Simulation summary

tetragonal MgHfPd2Cu2Al2 in P-4m2 by r2SCAN -> average Bader charge of Mg 1.61 e, average Bader charge of Hf 1.64 e, average Bader charge of Pd -1.89 e, average Bader charge of Cu -0.86 e, average Bader charge of Al 1.12 e
orthorhombic MgFe2Al10 in Cmcm by r2SCAN -> average Bader charge of Mg 1.61 e, average Bader charge of Fe -3.84 e, average Bader charge of Al 0.61 e
monoclinic Ba3LaAg4 in Pm by r2SCAN -> principal component of the electric field gradient at the lanthanum site 7.87 ×10²¹ V/m², quadrupole asymmetry parameter for lanthanum 0.24, magnitude of CQ(La) 39.2 MHz, position of the highest-frequency peak in the lanthanum NQR spectrum 8.35 MHz
CuSn(BO3)2 in P-1 by r2SCAN -> effective mass of holes at 6° to the b-axis 9.1 m_0, effective mass of holes at 22° to the a-axis 20 m_0, hole effective mass at 4° from the c* axis 48 m_0